DFT results

At the dielectric-dependent r²SCAN hybrid on r²SCAN geometries level, C on Si's site at the perfect 60° dislocation in Si in Fd-3m (Burgers vector 1/2⟨110⟩, line along ⟨110⟩, glide plane (111), core structure: glide set, with a 5/7 ring and its core atoms paired along the line, one defect per 15.4 Å of line) (remark: the same calculation in r2SCAN missed its lab check) shows a defect–dislocation binding energy for q = 0, positive for attraction of 1.37 eV.